* SnAu₂H₈ in P1̄, -0.8% [100] uniaxial strain: r²SCAN+D3(BJ) longest center-to-vertex distance in the Au coordination polyhedron 2.008 angstrom, mean lateral strain ε_lat 0.159 %
* CaAu₂GeS₂Se₂ in C2, biaxially strained by +2.4% in the (100) plane: HSE06+D3 longest center-to-vertex distance in the Au coordination polyhedron 2.443 angstrom, (100) out-of-plane strain -3.179 %
* Mg₂Pd₅Ag₃Au₂ in Cm, at 2.5 gigapascals: r²SCAN longest center-to-vertex distance in the Au coordination polyhedron 2.846 angstrom, ΔV/V -1.774 %
* BaSr₅Au₄Zn₄As₈ in C2/m, at 2 gigapascals: r²SCAN longest center-to-vertex distance in the Au coordination polyhedron 2.553 angstrom, ΔV/V -3.225 %
* VAu in P4/mmm, +3% uniaxial strain along [001], other dimensions held: r²SCAN longest center-to-vertex distance in the Au coordination polyhedron 2.858 angstrom
* BaSrAu3 in Amm2, at 6 GPa: r²SCAN longest center-to-vertex distance in the Au coordination polyhedron 3.338 angstrom, ΔV/V -10.49 %
* HfTiAu8Zn6 in Cmmm, +2.4% uniaxial strain along [100]: r²SCAN longest center-to-vertex distance in the Au coordination polyhedron 3.305 angstrom, mean lateral strain ε_lat -1.028 %
* BaAuAg in C2/m, -2.25% [100] uniaxial strain: r²SCAN longest center-to-vertex distance in the Au coordination polyhedron 2.857 angstrom, mean lateral strain ε_lat 0.526 %
* AuAg₄CuSn₄ in Pm, biaxially strained by +2% in the (001) plane: PBEsol longest center-to-vertex distance in the Au coordination polyhedron 3.201 angstrom, (001) out-of-plane strain -2.638 %
* Y2Au3Si in Pmm2, +1% biaxial strain in the (100) plane: r²SCAN longest center-to-vertex distance in the Au coordination polyhedron 3.553 angstrom, (100) out-of-plane strain -0.963 %